rev-vdW-DF2 predicts that the reaction Ru(CH2CHCH2)2(cod)* → Ru(CH2CHCH2)(CH2CHCH)(cod)* + H* on Ru(0001) (cod: 1,5-cyclooctadiene) (remark: this method missed its lab check; it probably has a faster way to split) has an E_a from the adsorbed reactant of 0.21 eV and a transition-state level on the energy profile, with the gas-phase reactant as zero of -1.26 eV.
r2SCAN+rVV10//rev-vdW-DF2 gives SiH3CH3(a) → SiH2CH3(a) + H(a) on NiSi(111)-Ni/Si (remark: the same calculation in rev-vdW-DF2 missed its lab check) an E_a from the adsorbed reactant of 0.12 eV and a transition-state level on the energy profile, with the gas-phase reactant as zero of -0.30 eV.
rev-vdW-DF2 gives H atom transfer from adsorbed CH2NH to the Si-terminated Mo3Si(110) surface, leaving CHNH* (remark: this method missed its lab check) an E_a from the adsorbed reactant of 0.86 eV and a transition-state level on the energy profile, with the gas-phase reactant as zero of -0.84 eV.
optB88-vdW//rev-vdW-DF2 gives the reaction Mo((CH3)3CN)2(N(CH3)2)2* → Mo((CH3)3CN)(N(CH3)2)2* + (CH3)3CN* on Mo(110) precovered with 1.1 (CH3)3CN per nm² (A = 1.75 nm²) (remark: the same calculation in rev-vdW-DF2 missed its lab check on clean surfaces' barriers; an adsorbed state may be short-lived; only an estimate, as no saddle converged) an E_a from the adsorbed reactant of 0.58 eV.
optB88-vdW//rev-vdW-DF2 gives the reaction CH2NH2* → CH2* + NH2* on Ir(111) (remark: the same calculation in rev-vdW-DF2 missed its lab check) an E_a from the adsorbed reactant of 1.86 eV.
optB88-vdW//rev-vdW-DF2 predicts that the elementary step cyclo[CH2CH2CH2CHCH]_ads → cyclo[CH2CH2CHCHCH]_ads + H_ads at the Al-terminated Al3Ta(110) surface (remark: the same calculation in rev-vdW-DF2 missed its lab check) has an E_a from the adsorbed reactant of 1.19 eV and a transition-state level on the energy profile, with the gas-phase reactant as zero of 0.50 eV.
optB88-vdW//rev-vdW-DF2 predicts that the reaction C2H4* → 2 CH2* on Si-terminated C49-TiSi2(021) (axes a < c < b) (remark: the same calculation in rev-vdW-DF2 missed its lab check) has an E_a from the adsorbed reactant of 0.78 eV and a transition-state level on the energy profile, with the gas-phase reactant as zero of -0.34 eV.
r2SCAN+rVV10//rev-vdW-DF2 gives Cl scission step SiCl3OC(CH3)(CHC(CH3)(O))* → SiCl2OC(CH3)(CHC(CH3)(O))* + Cl* on the Si termination of CoSi2(111) (remark: the same calculation in rev-vdW-DF2 missed its lab check; a lower, chelated state may have been missed) an E_a from the adsorbed reactant of 1.18 eV.